First-principles data

According to DFT (LDA), Ba3Rh3CuIr2Sn6 (F222) has a density of states within about 0.4 eV of the Fermi level of 0.547 states/eV per atom.
According to DFT-PBEsol, Lu2S2Te (010) (Immm) (13.1 Å film) has a surface energy of 0.46 J/m².
According to DFT (LDA), FeNi5 (P4/mmm) has a density of states within about 0.2 eV of the Fermi level of 1.373 states/eV per atom, a spin polarisation near the Fermi level of -71.76 % and a largest spin moment on one atom of 2.495 μB.
According to DFT (r2SCAN), MgSc2Ni (P4/mmm) has a volume of 19.5 Å³ per atom.
At the DFT (LDA) level, a neutral Ag interstitial (Ag_i) in YAg6Al4 (P-6m2) (33-atom cell, from the pure elements) (remark: doubtful: it includes the strain energy of another functional's geometry) shows a formation energy of 0.90 eV.
At the DFT-PBEsol level, Al at the Sn position (Al_Sn) (site 1 of 4) in Ba2Ga3Sn5 (C222) (1 in 15) shows a lattice constant a of 7.374 Å, a lattice constant b of 7.125 Å, a lattice constant c of 10.53 Å, a mean distance from the doped site to its 4 nearest neighbours of 2.622 Å and a change in volume per atom of -1.030 %.
At the DFT-PBEsol level, a neutral vacant Pt site (Va_Pt) in SrPt2Zn4 (P42/mnm) (28-atom cell) shows a density of states within about 0.4 eV of the Fermi level of 0.316 states/eV per atom.
At the DFT (r2SCAN) level, a (11-20) surface slab of Y2CuAs2 (about 8 Å thick (on the ordered crystal's own axes), with Li for the outermost Cu) shows a density of states within about 0.2 eV of the Fermi level of 0.486 states/eV per atom.
At the r2SCAN+SOC level, Sr3Pd8Au (C2/m) shows a density of states within about 0.4 eV of the Fermi level of 0.596 states/eV per atom.
According to PET-OMAD-S (machine-learned potential), a neutral As antisite on the Te site (As_Te) (site 2 of 2) in TlAsTe2 (R3m) (28-atom cell, from the pure elements) has a formation energy of 0.54 eV.
At the DFT (r2SCAN) level, hexagonal NbB2 shows a lattice constant a of 3.101 Å and a lattice constant c of 3.327 Å. In experiments on it, a = 3.089, c = 3.303 Å (ε, hexagonal).
At the DFT-PBEsol level, Ni at the Co position (Ni_Co) (site 1 of 3) in Co6Pd (R-3m) (4.17% Ni) shows a density of states within about 0.4 eV of the Fermi level of 1.067 states/eV per atom, a spin polarisation near the Fermi level of -64.74 %, a net spin moment of the cell of 40.41 μB and a largest spin moment on one atom of 1.786 μB.
At the DFT-PBEsol level, Sb at the Sn position (Sb_Sn) in zincblende SiSn (1 in 16) shows a substitution energy of 0.82 eV.
According to DFT (r2SCAN), Ga5AlAsSb5 (Pm) has a calculated gap between filled and empty levels of 0.159 eV.
According to DFT (r2SCAN), the (100) surface of ScNi2P2 (I4/mmm) (3.7 Å film) has a mean distance to the nearest neighbour of 2.257 Å, a distance between the film's outermost nuclei of 2.202 Å and a shortest distance between two atoms of 2.171 Å.
According to DFT-PBEsol, Cu at the Mn position (Cu_Mn) (next to 12 Ni) in Mn2FeCo2Ni7 (P4mm) (1 in 8) has a lattice constant a of 3.491 Å, a lattice constant c of 10.48 Å, a mean distance from the doped site to its 12 nearest neighbours of 2.475 Å and a change in volume per atom of -0.212 %.
At the WC level, the (001) surface of HfTi2V2N5 (I4/mmm) (10.6 Å film) shows a calculated band gap of 0.00 eV.
At the hybrid DFT (HSE06) level, GaP (001) (P42/mnm) (3.8 Å film) shows a calculated band gap of 2.98 eV. In the lab, bulk GaP (phase not stated) shows a band gap of 2.3 eV (rounded value).
According to DFT (r2SCAN), As at the P position (As_P) in Cr4GeC2P (P-6m2) (1 in 4) has a density of states within about 0.4 eV of the Fermi level of 0.683 states/eV per atom, a spin polarisation near the Fermi level of 43.29 %, a net spin moment of the cell of 30.25 μB and a largest spin moment on one atom of 2.099 μB.
According to DFT (r2SCAN), In4SnTe5 (I4/mmm) has a lattice constant a of 4.425 Å, a lattice constant c of 31.36 Å, a density of 6.576 g/cm³, a mean distance to the nearest neighbour of 3.128 Å and a shortest distance between two atoms of 3.127 Å.
According to hybrid DFT (HSE06), AgAs2 (P21/c) has a calculated band gap of 1.01 eV.
At the PET-OMAD-S (machine-learned potential) level, Pd6In5Sn3 (Cm) shows a transverse speed of sound in a polycrystal of 1.347 km/s and an elastic Debye temperature of 166.0 K.
At the DFT-PBEsol level, Mg4La2PdPt (Amm2) shows a formation energy of -0.59 eV per atom.
At the DFT (r2SCAN) level, a neutral Co interstitial in HfCoAl2 (P4/mmm) (32-atom cell) shows a density of states within about 0.4 eV of the Fermi level of 0.459 states/eV per atom, a spin polarisation near the Fermi level of -11.98 % and a largest spin moment on one atom of 1.173 μB.